Compound  Space group  Functional  Enthalpy of formation [eV/atom]
In$_{4}$PAsSb$_{2}$  P3m1  PBEsol  -0.09